Computed values

| crystal | space group | system | method | remark | result |
|---|---|---|---|---|---|
| AgCuZn4 | C2/m, monoclinic | (100)-plane biaxial strain: -4.5% | optB86b-vdW | - | density of states within about 0.2 eV of the Fermi level 0.208 states/eV per atom |
| UPtIn | P-62m, hexagonal | (10-10) in-plane biaxial strain of +4.5%, no out-of-plane cell relaxation | PBEsol | - | density of states within about 0.2 eV of the Fermi level 2.457 states/eV per atom; spin polarisation near the Fermi level 78.04 %; largest spin moment on one atom 2.107 μB; energy relative to the unstrained cell 69.66 meV/atom; mean in-plane stress, positive in tension 10.25 GPa |
| MnFePtNi5 | Amm2, orthorhombic | +3% strain along [100], no Poisson relaxation | PBEsol | - | density of states within about 0.2 eV of the Fermi level 0.741 states/eV per atom; spin polarisation near the Fermi level -34.02 %; largest spin moment on one atom 3.348 μB; energy relative to the unstrained cell 9.078 meV/atom; uniaxial stress, positive in tension 8.349 GPa |
| Ta5Mn4Ni | P4/mmm | +3% biaxial strain in the (001) plane | GAM | doubtful | density of states within about 0.2 eV of the Fermi level 0.654 states/eV per atom |
| NdAuAl | P-62m | on the lattice of NdCuAl | r²SCAN | doubtful | density of states within about 0.2 eV of the Fermi level 0.834 states/eV per atom |
| MoPtSe2Te2 | Cm, monoclinic | - | mBEEF | - | density of states within about 0.2 eV of the Fermi level 0.554 states/eV per atom |
| PdTe5 | C2/m, monoclinic | (001)-plane biaxial strain: +2% | rSCAN | - | density of states within about 0.2 eV of the Fermi level 0.130 states/eV per atom |
| fcc Ir | Fm-3m | +3% shear strain between [110] and [001] | r2SCAN-L | - | density of states within about 0.2 eV of the Fermi level 0.990 states/eV per atom; mean Fermi velocity 7.376 10⁵ m/s; energy relative to the unstrained cell 10.23 meV/atom; shear stress 7.558 GPa |